At the HSE06 level, C3H3NOS2 (P2_1/c, #14) shows a theoretical direct gap Eg^dir of 3.43 eV and a theoretical band-gap energy (incl. SOC) of 3.43 eV.
At the HSE06 level, BaSrMgAs2 (Cmc21) shows a theoretical direct gap Eg^dir of 1.66 eV and a theoretical band-gap energy (incl. SOC) of 1.62 eV.
According to HSE06, C20H12CuN2O4 (P2_1/c, #14) has a theoretical direct gap Eg^dir of 3.50 eV.
At the HSE06 level, C13H11ClF2N2O3 (P-1, #2) shows a theoretical direct gap Eg^dir of 3.58 eV and a theoretical band-gap energy (incl. SOC) of 3.57 eV.
At the HSE06 level, K2CeEr2S6 (C2/m, #12) (remark: 4f levels left out) shows a theoretical direct gap Eg^dir of 2.59 eV.
At the HSE06 level, KHICl (Pm, #6) shows a theoretical direct gap Eg^dir of 4.99 eV, a theoretical band-gap energy (incl. SOC) of 4.73 eV and a theoretical lowest direct energy gap with spin–orbit effects of 4.73 eV.
According to r²SCAN, SrRhTeO6 (P-31c, #163) has a theoretical direct gap Eg^dir of 0.46 eV and a theoretical band-gap energy (incl. SOC) of 0.31 eV.
At the HSE06 level, orthorhombic RbFeO2 shows a theoretical direct gap Eg^dir of 4.76 eV.
At the r2SCAN+rVV10 level, CsTiSe2 (C2/c) shows a theoretical direct gap Eg^dir of 1.03 eV.
According to HSE06, C13H12O6 (P2_1, #4) has a theoretical direct gap Eg^dir of 5.05 eV and a theoretical band-gap energy (incl. SOC) of 5.04 eV.
According to HSE06, K3Er2YSe6 (C2/m, #12) (remark: 4f levels left out) has a theoretical direct gap Eg^dir of 3.31 eV.
According to r2SCAN+rVV10, Na3VO2(HIO6)·5H2O (P-1, #2) has a theoretical direct gap Eg^dir of 3.32 eV and a theoretical band-gap energy (incl. SOC) of 3.31 eV.
At the r²SCAN level, Ca2SeS (P4/nmm, #129) shows a theoretical direct gap Eg^dir of 2.58 eV.
According to HSE06, Cs4Tc6Se13 (C2/c, #15) has a theoretical direct gap Eg^dir of 1.58 eV and a theoretical band-gap energy (incl. SOC) of 1.56 eV.
At the HSE06 level, Ag2ThF6 (Immm, #71) shows a theoretical direct gap Eg^dir of 4.29 eV, a theoretical band-gap energy (incl. SOC) of 4.20 eV and a theoretical lowest direct energy gap with spin–orbit effects of 4.20 eV.
At the r2SCAN+rVV10 level, AgInGa2Cl8 (P-3) shows a theoretical direct gap Eg^dir of 3.70 eV.
At the GW (G0W0@r2SCAN) level, ScAlCO (P63mc) shows a theoretical direct gap Eg^dir of 3.76 eV, a QP weight at the VBM of 0.77 and a QP weight at the CBM of 0.77.
According to HSE06, Rb2(SH)Br (P2_1/m, #11) has a theoretical direct gap Eg^dir of 4.54 eV and a theoretical band-gap energy (incl. SOC) of 4.52 eV.
At the HSE06 level, KEuS2 (R-3m, #166) shows a theoretical direct gap Eg^dir of 1.53 eV.
According to HSE06, Cs4CdZnPb2 (C2/m, #12) has a theoretical direct gap Eg^dir of 0.64 eV, a theoretical band-gap energy (incl. SOC) of 0.61 eV and a theoretical lowest direct energy gap with spin–orbit effects of 0.76 eV.
At the HSE06 level, Cs6SI2Cl2 (C2/m, #12) shows a theoretical direct gap Eg^dir of 2.72 eV, a theoretical band-gap energy (incl. SOC) of 2.72 eV and a theoretical lowest direct energy gap with spin–orbit effects of 2.72 eV.
At the HSE06 level, Li3Pm2YS6 (C2/m, #12) (remark: 4f levels left out) shows a theoretical direct gap Eg^dir of 3.20 eV.
According to HSE06, TlAlF4 (P4/mmm, #123) has a theoretical direct gap Eg^dir of 5.53 eV, a theoretical band-gap energy (incl. SOC) of 5.24 eV and a theoretical lowest direct energy gap with spin–orbit effects of 5.29 eV.
At the HSE06 level, C5H5Br2N3 (Pbcn, #60) shows a theoretical direct gap Eg^dir of 3.68 eV and a theoretical band-gap energy (incl. SOC) of 3.64 eV.